* h-boron nitride, (Si_B–O_N) defect complex, q=-2, site symmetry C1, expt. lattice: r2SCAN meta-GGA minimum O-B bond distance at the defect site 1.347 Å, net spin magnetic moment 0 μ_B